Calculations on triclinic ordered Cs2Tl2Te2Se0.5S0.5 [P-1] with r2SCAN yield a maximum first-shell S–neighbour separation r_max of 2.644 Å.
With HSE06, we obtain for Cd5HgSSe5 [R3] a lattice parameter a of 7.485 Å, a length of lattice vector c of 21.17 Å, a density ρ of 5.770 g cm⁻³ and a ⟨dNN⟩ of 2.618 Å.
Calculations on Sr3WO6 [C2/m] (-1% biaxial strain in the (010) plane) with HSE06 yield a lattice parameter a of 10.02 Å, a length of lattice vector b of 5.968 Å, a length of lattice vector c of 5.916 Å, a density ρ of 6.113 g cm⁻³, a ⟨dNN⟩ of 2.083 Å and a d_min(W–first shell) of 1.920 Å.
With optB88-vdW, we obtain for rhombohedral BaPbPCl [R3m] an elastic modulus C13 of 19.85 GPa, an elastic modulus C33 of 33.71 GPa, an elastic modulus C44 of 16.80 GPa, a Hill-averaged Poisson ratio of 0.276, a vL (polycrystal) of 3.072 km/s and an aggregate shear-wave velocity VS of 1.709 km/s.
With PET-OMat-S (machine-learned potential), we obtain for tetragonal NbSbTe [P4/nmm] (remark: doubtful: the cell is unstable against strain in DFT) an elastic modulus C11 of 67.41 GPa, an elastic modulus C12 of 116.5 GPa, an elastic modulus C13 of 55.53 GPa, an elastic modulus C33 of 185.1 GPa and an elastic modulus C44 of 2.35 GPa.
With LAK, we obtain for orthorhombic CdBe3S3Se [Amm2] an orientationally averaged effective hole mass (harmonic average) of 0.550 m_e.
With PET-OMat-S (machine-learned potential), we obtain for Ti4SiC2N3 [R3m] a Voigt–Reuss–Hill shear modulus of 147.5 GPa, a modulus of elasticity (Hill average) of 368.0 GPa, an elastic modulus C11 of 436.2 GPa, an elastic modulus C12 of 151.6 GPa, an elastic modulus C13 of 135.3 GPa and an elastic modulus C33 of 467.2 GPa.
Calculations on Cd2Hg3S3Se2 [R-3m] with r2SCAN yield a D(E) averaged from about 0.2 eV below to about 0.2 eV above EF of 0.338 states/eV per atom.